DFT results

## zinc-blende GaAs (space group F-43m), Si on As's site next to Si on As's site, charge -1, spin 1/2, about C2v symmetry, nucleus: As with 4 Ga at 2.45 to 2.46 Å, 4.01 Å from the atom with the most spin, mean of 2 alike
PBEsol on HSE06 geometries results
remark: probably depends on the cell's size
arsenic-75 quadrupolar coupling constant C_Q: -22.9 MHz
N↑ − N↓ in the atom's Voronoi cell: 0.013 electrons

## the reaction CHCCCHCCHO* → CHCCCHCCO* + H* on Ir(100)
harmonic transition-state theory on rev-vdW-DF2 results
remark: this method missed its lab check on barriers
base-10 logarithm of the forward reaction rate constant in s⁻¹ at 200 °C: 8.2
base-10 logarithm of the forward reaction rate constant in s⁻¹ at 300 °C: 9.2
base-10 logarithm of the forward reaction rate constant in s⁻¹ at 400 °C: 9.9
log10(k_rev/s⁻¹) at 300 °C, per site at unit coverages: 6.3